Computed values

- LaGeS3 (P21/c): DFT (r2SCAN) bulk-to-shear modulus ratio 2.08, longitudinal sound velocity 4.29 km/s, transverse elastic wave velocity vt 2.32 km/s, mean sound speed 2.59 km/s, Debye characteristic temperature 267 K, κ_min 0.60 W/(m·K)
- SrCa₂LaIn₄ (No. 166): DFT (r2SCAN) (remark: metallic, and in good metals electrons carry most of the heat) bulk-to-shear modulus ratio 1.91, longitudinal sound velocity 3.57 km/s, transverse elastic wave velocity vt 1.98 km/s, mean sound speed 2.21 km/s, Debye characteristic temperature 211 K, κ_min 0.43 W/(m·K)
- V₆Mo₅Pd (No. 71): DFT (r2SCAN) (remark: metallic, and in good metals electrons carry most of the heat) bulk-to-shear modulus ratio 2.55, longitudinal sound velocity 6.39 km/s, transverse elastic wave velocity vt 3.25 km/s, mean sound speed 3.64 km/s, Debye characteristic temperature 447 K, κ_min 1.2 W/(m·K)
- Y₄Rh₂IrGa (No. 123): DFT (r2SCAN) (remark: metallic, and in good metals electrons carry most of the heat) bulk-to-shear modulus ratio 2.98, longitudinal sound velocity 4.33 km/s, transverse elastic wave velocity vt 2.08 km/s, mean sound speed 2.34 km/s, Debye characteristic temperature 254 K, κ_min 0.63 W/(m·K)